DFT results

According to DFT (PBEsol), InGaAlN3 (indium gallium aluminum nitride) (space group P21) has an εs of 10.9.
At the PBE+D3(BJ) level, AgInI4 (silver indium iodide) (space group P2/m) (remark: doubtful) shows an εs of 12.5.